When silicon carbide (P6_3/mmc) is calculated with PBE (remark: doubtful: it includes the strain energy of another functional's geometry), the energy relative to the P3m1 structure is 779.3 meV/atom.
We ran PBEsol+D3(BJ) on 3C-germanium carbide and found that its energy relative to the P3m1 structure is 0.34 meV/atom.
When zincblende Si0.5Ge0.5 is calculated with r2SCAN, the energy relative to the P3m1 structure is -5.76 meV/atom.
We ran WC on Zn2SSe (P-4m2) (remark: doubtful: it includes the strain energy of another functional's geometry) and found that its energy relative to the P3m1 structure is -4.03 meV/atom.